Calculated properties

Compound; Symmetry; Case; Theory; Remark; Result
cubic zinc sulphide; -; Y_Zn; DD-RSH-CAM; "a less sure level; a charge may not be stable; this method missed its lab check"; "transition level above valence band (+1/0) 4.02 eV; transition level below conduction band (+1/0) 0.08 eV; transition level above valence band (0/-1) 4.04 eV; transition level below conduction band (0/-1) 0.06 eV"
reactant complex of the gas-phase oxygen transfer Ir(C2H4)(acac) + N2O → IrO(C2H4)(acac) + N2; -; "singlet; acac: acetylacetonate"; ωB97M-V//ωB97X-D3(BJ); "not checked against measurements; strong spin-orbit coupling is left out"; enthalpy at 298 K relative to the separated reactants -127.2 kJ/mol
Si-O bond breaking by HF₂⁻(aq) in SiO₂ modeled as a Si(OH)₃-OSiH₃ cluster; -; 4 additional explicit H₂O, etchant at 1 mol L⁻¹, associative reaction path; LC-ωPBE-D3(BJ)/SMD//B3LYP-D4; this method missed its lab check; Gibbs energy of the intermediate relative to the separated reactants (adduct, 25 °C) 29.1 kJ/mol
wurtzite GaN; P63mc; Cd on Ga's site next to Fe on Ga's site, charge 0, spin 2, about C1 symmetry, nucleus: Fe with 4 N at 1.85 to 1.96 Å, part of the defect and with the most spin; hybrid DFT (HSE06); -; "net spin on the atom (in its Voronoi cell) 3.809 electrons; net s spin on the atom (in its PAW sphere) 0.019 electrons; net p spin on the atom (in its PAW sphere) 0.075 electrons; net d spin on the atom (in its PAW sphere) 3.631 electrons"
amorphous-phase Ru₄₈W₁₂N₄₀; -; melt-and-quench method; r2SCAN on PBEsol geometries; a learned potential made the glass; "rough share of the projected density of states at the Fermi level (on Ru) 82 %; rough share of the projected density of states at the Fermi level (on W) 11 %; rough share of the projected density of states at the Fermi level (on N) 7 %"
the reaction Mo(C6H6)2* → Mo(cyclo[CCHCHCHCHCH])(C6H6)* + H* on Si-terminated tetragonal MoSi2(112) precovered with 4.8 H per nm²; -; 1.65 nm² cell; rev-vdW-DF2; the surface itself rearranges; "C-H distance in the transition state (breaking bond) 1.45 Å; magnitude of the transition state's imaginary frequency (rigid slab) 1134 cm-1; net Bader charge on the adsorbate in the transition state -0.16 e; zero-point correction to the forward barrier -0.18 eV"
hexagonal lanthana; P-3m1, no. 164; Zr_La, net charge -1 e; DFT (r2SCAN); such values missed their lab check, which had only other elements; "initial-state La 3d binding-energy shift from the perfect crystal (one atom 3.5 Å from the defect's centre, the 3rd highest in value of 3 sorts there) -0.17 eV; initial-state La 3d binding-energy shift from the perfect crystal (one atom 3.5 Å from the defect's centre, the 2nd highest in value of 3 sorts there) -0.11 eV; initial-state La 3d binding-energy shift from the perfect crystal (mean over 2 atoms 3.5 Å from the defect's centre, the highest in value of 3 sorts there) -0.01 eV; initial-state La 3d binding-energy shift from the perfect crystal (one atom 3.8 Å from the defect's centre) -0.28 eV; initial-state La 3d binding-energy shift from the perfect crystal (mean over 2 atoms 3.9 Å from the defect's centre) -0.08 eV; initial-state La 3d binding-energy shift from the perfect crystal (mean over 2 atoms 4.0 Å from the defect's centre) -0.26 eV"
2-atom Mn cluster on H-passivated Si(111) with one H per surface Si atom; -; lowest-energy isomer located, incl. any surface reaction; HSE06+D3(BJ)//r2SCAN+rVV10; "the same calculation in r2SCAN+rVV10 missed its lab check; it reacts with the surface, and a lower structure may well be missing; its magnetic state differs between methods"; binding energy per atom against free atoms (positive if bound) 1.40 eV
indium(III) phosphide; -; Tc_In, lowest-energy configuration for each charge state; hybrid DFT (HSE06); -; isotropic principal value of the elastic dipole (positive if it expands the crystal) (charge +1, Fermi level at the valence band top) -5.4 eV
4H-silicon carbide; -; Si_C–Hᵢ center, cubic-like C lattice site (k), N↑ − N↓ = 0 at charge +1 and 1 at charge 0 (moments in μB), local-minimum but not lowest-energy structure at charge 0; r2SCAN + one-dimensional multiphonon theory with HSE06 coupling; "one charge is never the lowest (negative U); other routes probably dominate; such values missed their lab check badly, and real capture can be far faster"; direct multiphonon capture cross-section at 300 K (hole capture at charge 0) 6.6e-18 cm²
amorphous SiO₂ slab bearing 4.1 OH per square nanometer of surface; -; "loss peak (mostly the O-H stretch of weakly hydrogen-bonded OH bonded to Si; the lower in wavenumber of 2 such) in the infrared difference spectrum (after less before, reacting groups only, field normal to the surface, 20 cm-1 line width) of the step O-H* + O-HfBr3* → (O)2HfBr2* + HBr (earlier: HfBr4 binds at O-H and loses Br as HBr), in-plane cell area of 1.5 nm²"; r2SCAN+rVV10; "not checked against measurements; one small patch, and a learned potential made the glass; the product may have lower forms"; infrared intensity lost (per cell, as that of one line of the same height) 150 km/mol
reaction Al(N(CH3)2)(CH3O)* → Al(N(CH3)2)* + CH3O* on Al-terminated D023-ZrAl3(110); -; -; harmonic transition-state theory on r2SCAN+rVV10//rev-vdW-DF2; the same calculation in rev-vdW-DF2 missed its lab check on barriers; "log10 of the forward rate constant in s⁻¹ (200 °C) 4.6; log10 of the forward rate constant in s⁻¹ (300 °C) 6.1; log10 of the forward rate constant in s⁻¹ (400 °C) 7.2; log10 of the backward rate constant in s⁻¹ (300 °C, per site at unit coverages) 7.1"
polar orthorhombic (Pca21) Hf0.5Zr0.5O2 with Ga on 3.12% of the cation sites and P on 3.12% of the cation sites; -; stress-free, one quasi-random Hf15Zr15GaPO64 cell, uniform polarization reversal with oxygen crossing the cation planes, through Pbcm; r2SCAN+rVV10; "this method missed its lab check; real films switch at far lower fields"; "intrinsic coercive field from the path's steepest slope (forward) 32.9 MV/cm; intrinsic coercive field from the path's steepest slope (backward) 32.4 MV/cm"
wurtzite AlN; P63mc; Ga on Al's site next to Si on Al's site, charge +1, C1 symmetry; RPBE at r2SCAN's lattice; -; mean distance from Si to 4 N neighbours (for the defect's Si) 1.778 Å
vacuum-separated HfO₂ (111) slab containing 3 cation planes and constructed from the non-centrosymmetric orthorhombic structure (space group Pca2_1); -; polar axis along c, 1×2 supercell, 1 O²⁻ transferred from the negative to the positive surface per 90 Å²; r2SCAN on r2SCAN+rVV10 geometries; not checked against measurements; "energy change from the bare film (per pair of charges put on the faces, negative if favorable) -0.292 eV; vacuum level at the polarization's positive face minus that at its negative face 0.18 eV"
H interstitial in amorphous In-Ga-Zn-O (In:Ga:Zn = 2:3:1); -; 174-atom model no. 1; r2SCAN + transition-state theory; "a learned potential made the glass; the activation energy is too high, to judge by measurements"; "log10 of the defect's diffusivity in cm²/s (charge +1, at 100 °C) -17.3; log10 of the defect's diffusivity in cm²/s (charge +1, at 200 °C) -13.7"
bare Ru(0001) slab; -; "surface Ru atom (bonded to 9 Ru, and to Mo of the adsorbate; 0.1 Å below the adsorbate-free surface's top heavy atom) beside intact adsorbed Mo(NtBu)2(NMe2)2, adsorbed at a surface density of 0.63 × 10¹⁴ per cm²"; r2SCAN ΔSCF on r2SCAN+rVV10 geometries; "its lab check passed, but had no case like this; partly dissociated, with a bond stretched by over 18%"; "core-level Ru 3d5/2 binding energy (from the Fermi level, calibrated to one measured line) 279.80 eV; core-level Ru 3d5/2 binding-energy shift (relative to the substrate's own line) -0.20 eV; initial-state part of the Ru 3d5/2 shift (relative to the substrate's own line) -0.28 eV; final-state (screening) part of the Ru 3d5/2 shift (relative to the substrate's own line) 0.08 eV"
layered hexagonal (held flat) GaN with Mg on 25% of the cation sites and Mo on 8.33% of the cation sites; -; stress-free, one quasi-random Ga32Mg12Mo4N48 cell; r2SCAN+rVV10; "not checked against measurements; an electronic state is unsure"; "lattice constant a 3.398 Å; lattice constant c 4.563 Å"
β-gallium(III) oxide; -; In_Ga–Si_Ga center, charge +1, at a 6-fold site of Ga and a 4-fold site of Ga, C1 symmetry, local vibrational mode: the highest of 4, mainly a stretch of O-Si; DFT (r2SCAN); its lab check passed, but had no case like this; "harmonic wavenumber 909 cm-1; harmonic wavenumber (³⁰Si in place of ²⁸Si at the defect's Si) 898 cm-1; harmonic wavenumber (¹⁸O in place of ¹⁶O at an O 1.64 Å from the defect's Si) 886 cm-1"
RuSi; Pm-3m; under a constant hydrostatic pressure of 8 GPa, in tension along [100], other stresses relaxed, stress and strain counted from the hydrostatic state; RPBE; "not checked against measurements; in r2SCAN an instability sets in before the peak"; "ideal tensile strength (first peak of the true stress) 27.7 GPa; engineering tensile strain at the peak stress 10 %"
cubic yttria; -; Ni_Y, Y site type: 6 × O at mean 2.28 Å, spin polarization 0 μB at q = +1 and 1 μB at q = 0; HISS; this method missed its lab check; "transition level above valence band (+1/0) 1.24 eV; transition level below conduction band (+1/0) 5.18 eV"
F on O's site in amorphous In-Ga-Zn oxide (In:Ga:Zn = 3:1:1); -; at an O site originally bonded to Ga at 1.83 Å, In at 2.07 Å, In at 2.20 Å; DFT (r2SCAN); "a learned potential made the glass; not checked against measurements; one site in one model"; Fermi level, counted upwards from the conduction band minimum, at which the ion takes two electrons and parts into a neutral O vacancy and a distant ion (charge +1) 0.77 eV
2H-WSe2 (P63/mmc) with Sb on 6.25% of the Se sites (2.0×10²¹ cm⁻³); -; bulk layered crystal, periodic array of neutral dopants, at the undoped r2SCAN+rVV10 lattice; r2SCAN on r2SCAN+rVV10 geometries; not checked against measurements; change from spin-orbit coupling in the Fermi level's depth in the band (undoped host with as many holes in rigid bands) -0.028 eV
amorphous indium gallium oxide with an atomic In:Ga ratio of 2:1; -; O atom (bonded to 2 In and 1 Ga at 1.83 to 2.33 Å), quenched sample no. 7, free of defects; r2SCAN with semicore states; "such values missed their lab check; a learned potential made the glass"; quadrupole coupling C_Q of ¹⁷O -3.21 MHz